Y2Lu2O3S3 in Pm was studied in RPBE (remark: doubtful: it includes the strain energy of another functional's geometry), where its energy of mixing from Y4O3S3 and Lu4O3S3 in the Pm structure equals 4.177 meV/atom.